Computed values

(110) slab in vacuum with 10 cation layers cleaved from bulk rock-salt MgO (space group Fm-3m), 2×2 cell, with 1 × (O replaced by 2 Cl) on each face per 50 Å² cell
functional: r2SCAN on r2SCAN+rVV10 geometries
remark: not checked against measurements
γ_surf (mean of both faces, relative to the crystal and free HCl and H2O at 0 K): 1.49 J/m^2
energy relative to the bulk rock salt (Fm-3m) phase and free HCl and H2O at 0 K: 230.2 meV per cation
energy of the exchange reaction between the bare film and HCl, evolving H2O, per O replaced by 2 Cl (negative if exothermic): -3.189 eV
magnitude of the vacuum-level offset between the two faces: 0.01 eV

supported Ir_6 cluster on bare α-Al2O3(0001), lowest in energy among the flat-lying isomers
functional: r2SCAN+rVV10
remark: the flat form isn't level
shortest Ir-Ir distance in the cluster: 2.36 Å
min. distance to a surface oxygen atom: 2.08 Å
net Bader charge of the cluster: -0.65 e
cluster net spin magnetic moment from Hirshfeld analysis: 3.8 μB
binding energy of the cluster to the surface, relative to the free cluster in the same frozen geometry (positive if bound): 8.19 eV

amorphous-phase Ga2O3, O atom (neighbours Ga at 1.81 Å (which has 4 O), Ga at 1.85 Å (4 O), Ga at 2.01 Å (4 O); 2.73 Å from the defect) at an O vacancy (charge +1; the missing O was bonded to 3 Ga; nearest metals Ga at 1.7 Å, Ga at 1.9 Å, Ga at 2.5 Å, Ga at 3.0 Å and Ga at 3.5 Å)
functional: LAK on r2SCAN geometries
remark: a learned potential made the glass; this form is never the stable one in HSE06
s contribution to the local spin moment in the PAW sphere: 0.005 electrons
l = 1 projected spin population in the atom's PAW augmentation sphere: 0.056 electrons

a 5-atom Sn cluster on bare cubic TaN(100), distorted, unreacted with the surface
functional: GGA-PBEsol
remark: the same calculation in r2SCAN+rVV10 missed its lab check; a soft, vacancy-free slab, unlike the real crystal
energy of the heaped or upright form less the flat-lying form: 0.13 eV

SiOCH, modeled as methylated amorphous SiO2 with 2.8 Si-CH3 and 1.4 OH per nm², reaction O-[C3H9Si]* + Ru(dmpd)2 → O-Ru(dmpd)* + [C3H9Si]dmpd (Ru(dmpd)2 = bis(2,4-dimethylpentadienyl)ruthenium) at a full inhibitor layer of (dimethylamino)trimethylsilane (bound by SiMe3(NMe2) + H* → SiC3H9* + C2H7N; 0.7 per nm²), 1.45 nm² supercell, gas pressure 10 Pa
functional: transition-state theory on rev-vdW-DF2//r2SCAN+rVV10
remark: not checked against measurements; from a constrained structure, not a true saddle; one patch of a glass that a learned potential made; the final products' energy is unknown; the slab may have a lower form; with estimated vibrations
base-10 logarithm of the per-site net rate in s⁻¹ at 150 °C, assuming no competing reactions: -29.5
base-10 logarithm of the per-site net rate in s⁻¹ at 250 °C, assuming no competing reactions: -24.1
base-10 logarithm of the per-site net rate in s⁻¹ at 350 °C, assuming no competing reactions: -20.4

quartz-type GeO2, H–H complex (H(i)–H(i)), lowest-energy configuration for each charge state
functional: HSE
remark: not checked against measurements
ΔE^f (q = 0, hydrostatic, ΔV/V_0 = -1.5%): 56 meV
ΔE^f (q = 0, hydrostatic, ΔV/V_0 = +1.5%): -53 meV
E_form(ε_biax = -2%) − E_form(ε_biax = 0), (001) plane, q = 0: 136 meV
E_form(ε_biax = +2%) − E_form(ε_biax = 0), (001) plane, q = 0: -115 meV
change in defect formation energy at -1% strain under uniaxial stress along [100] for charge state 0, most favorable orientation: 16 meV
change in defect formation energy at +1% strain under uniaxial stress along [100] for charge state 0, most favorable orientation: -25 meV

amorphous gallium-zinc oxide (1:1 Ga:Zn), O atom (bonded to 1 Ga and 3 Zn; 3.44 Å from the defect) at interstitial H (charge -1; as a hydroxyl; nearest metals Ga at 2.2 Å, Ga at 2.4 Å, Zn at 2.4 Å, Zn at 2.6 Å and Zn at 2.7 Å)
functional: r²SCAN
remark: such values missed their lab check; a learned potential made the glass; metals trap two of the electrons, and in HSE06 such forms are almost never as stable as charge +1; includes a lasting rearrangement of the glass; the sign means little, as η is near 1
¹⁷O QCC (C_Q): 2.24 MHz
asymmetry parameter of the nuclear quadrupole interaction: 0.96

pristine C54-TiSi2(001), MoCl5 adsorbed on a full inhibitor layer of acetylacetone (enol) (bound by Hacac → C5H7O2* + H*; 2.6 per nm²), 1.57 nm² supercell, gas pressure 10 Pa
functional: transition-state theory on optB88-vdW//r2SCAN+rVV10
remark: not checked against measurements; each molecule is taken to wait as the bound ion; the adsorbed precursor is ionized, so this holds only at about one per cell; the slab has a lower form; with estimated vibrations
log10 of the equilibrium fractional coverage by the intact molecule at 400 °C, ignoring reactions: 0.0

T-phase (P42/nmc) HfO2 (110) film with 7 layers of metal ions and vacuum on both sides, clean slab with symmetry constraints, indexed to a 3.6 × 3.6 × 5.2 Å bulk cell
functional: r2SCAN+rVV10
remark: not checked against measurements; keeps its phase only while its symmetry is held; the k-mesh can miss a band edge
χ (bulk CBM, two-surface average): 3.15 eV

CoSi2 (space group #225), random substitution of silicon by germanium, 18% of Si sites, equivalent to 12.1 per 100 total lattice sites
functional: GGA-PBEsol
rms displacement u_rms of atoms from their lattice sites: 0.04 Å
largest principal strain against the perfect crystal at equal volume (in any cell, uncertain by up to 2 points): 0.4 %

the reaction Al(CH3CH(CH2)CH3)(Me-amd)* → Al(Me-amd)* + CH3CH(CH2)CH3* on Al/Ni-terminated NiAl(110), Me-amd: N,N'-dimethylacetamidinate
functional: r2SCAN+rVV10//rev-vdW-DF2
remark: the same calculation in rev-vdW-DF2 missed its lab check
activation energy (E_a) relative to the adsorbed reactant state: 0.80 eV

gaseous Ru(PF3)4
functional: r2SCAN-D4//PBE0-D3(BJ)
E(triplet) − E(singlet): 32.3 kJ/mol

bare Mo(110) surface, C atom (bonded to 3 H and C; one of 3 alike) of intact adsorbed NEt3, surface concentration Γ = 0.89 nm⁻²
functional: r2SCAN on r2SCAN+rVV10 geometries
remark: the hole is probably overscreened in this small cell; a charge-transfer final state, so the main line may lie higher
q_Bader(C) with the core hole (hole charge included): -1.11 e
number of electrons gained by the adsorbate on core-hole formation from Bader analysis, which overestimates the charge transfer: 0.44

bimolecular gas-phase exchange Ta(CH3)3Cl2 + BH3 → TaH(CH3)3Cl + BH2Cl
functional: collision-limit rate theory on ωB97M-V//ωB97X-D3(BJ)
remark: not checked against measurements; no saddle was found, and the real rate may be far lower
upper bound on log10 k_HPL at 100 °C (k in cm³/molecule/s): -19.5
upper bound on log10 k_HPL at 200 °C (k in cm³/molecule/s): -16.9
upper bound on log10 k_HPL at 300 °C (k in cm³/molecule/s): -15.3
upper bound on log10 k_HPL at 400 °C (k in cm³/molecule/s): -14.1

the reaction 2 Mo3Si(s) + SiH2I2(g) → Mo5Si3(s) + MoI2(s) + H2(g)
functional: rev-vdW-DF2
remark: not checked against measurements
reaction energy (electronic): -1.28 eV
Gibbs free energy change at 200 °C for gaseous reactants and products each at 1 bar: -0.95 eV
Gibbs free energy change at 300 °C for gaseous reactants and products each at 1 bar: -0.88 eV
Gibbs free energy change at 400 °C for gaseous reactants and products each at 1 bar: -0.82 eV

amorphous Si3N4 with 4.3 NH2 and 4.3 NH per nm², reaction N-H* + Ru(EtCp)2 → N-Ru(EtCp)* + EtCpH (Ru(EtCp)2 = bis(ethylcyclopentadienyl)ruthenium) at a full inhibitor layer of butylamine (bound by BuNH2 → C4H11N*; 1.7 per nm²), less one molecule per cell,, 1.16 nm² cell
functional: HSE06-D3(BJ)//r2SCAN+rVV10
remark: not checked against measurements; its edge-sharing tetrahedra may be unusually reactive; one patch of a glass that a learned potential made; the separated products may be too high; the slab has a lower form
ΔE_rxn (separated reactants → separated products): 1.49 eV

an isolated pair of neutral He and W atoms, lowest electronic state found, relative to the separate atoms
functional: scalar-relativistic PBE0
remark: not checked against measurements; lacks spin-orbit coupling, which matters here
interatomic potential at 1.2 Å: 8.538 eV
interatomic potential at 1.3 Å: 5.511 eV
interatomic potential at 1.4 Å: 3.675 eV
interatomic potential at 1.5 Å: 2.591 eV
interatomic potential at 1.6 Å: 1.958 eV
interatomic potential at 1.8 Å: 1.034 eV

zinc-blende GeSi (space group F-43m), Sr on Ge's site
functional: DD-RSH-CAM
remark: not converged with the cell's size
ZPL energy for electron capture by the 0 charge state: 0.59 eV
Franck–Condon shift for electron capture at charge 0: 0.15 eV
mean phonon energy E_ph for capture of an electron by the 0 charge state: 24 meV
Huang–Rhys factor S (lower bound, electron capture, q = 0): 6.2
classical activation energy for non-radiative electron capture by a centre of charge 0: 0.32 eV
emission peak energy for radiative electron capture in charge state 0: 0.44 eV

ScAl3 (space group #221), random distribution of interstitial oxygen, N_defects/N_sites = 2.9/100
functional: GGA-PBEsol
rms displacement u_rms of atoms from their lattice sites: 0.06 Å
largest principal strain against the perfect crystal at equal volume (in any cell, uncertain by up to 2 points): 0.1 %
average number of Al neighbors per interstitial atom: 3
average number of Sc neighbors per interstitial atom: 1

tellurium atom replacing sulfur in a free-standing 2H-MoS2 monolayer
functional: r2SCAN+rVV10
remark: a lower bound, as the guest's own compounds aren't counted; not checked against measurements
E_f(q = 0), Mo-rich, μ_Te = μ(solid Te): -0.26 eV
E_f(q = 0), S-rich, μ_Te = μ(solid Te): 1.13 eV

gas-phase dissociation InH2(NHMe) → InH(NHMe) + H
functional: CCSD(T)//ωB97X-D3(BJ)
remark: not checked against measurements
dissociation energy at 0 K: 3.07 eV

polar orthorhombic (Pca21) ZrO2 with La on 6.25% of the cation sites and Nb on 6.25% of the cation sites, (001) film at 0% biaxial strain, one quasi-random Zr28La2Nb2O64 cell, single domain, axis 1 the long one and 3 along the polarization as counted from fluorite
functional: GGA-PBEsol
remark: not checked against measurements
elastic stiffness coefficient c11 (Voigt notation): 328 GPa
elastic stiffness coefficient c22 (Voigt notation): 362 GPa
elastic stiffness coefficient c33 (Voigt notation): 346 GPa
elastic stiffness coefficient c23 (Voigt notation): 126 GPa
elastic stiffness coefficient c13 (Voigt notation): 105 GPa
elastic stiffness coefficient c12 (Voigt notation): 134 GPa

single gas-phase pair of neutral He and Cs atoms, lowest electronic state found, relative to the separated-atom limit
functional: scalar-relativistic r2SCAN
remark: not checked against measurements
interatomic potential at 2.4 Å: 0.409 eV
interatomic potential at 2.6 Å: 0.240 eV
interatomic potential at 2.8 Å: 0.154 eV
interatomic potential at 3 Å: 0.109 eV
interatomic potential at 3.25 Å: 0.078 eV
interatomic potential at 3.5 Å: 0.059 eV

the gas-phase dissociative electron attachment e⁻ + GaH3(OH2) → GaH3⁻ + H2O
functional: B2GP-PLYP-D3(BJ)//ωB97X-D3(BJ)
remark: not checked against measurements
thermochemical threshold at 0 K: 0.24 eV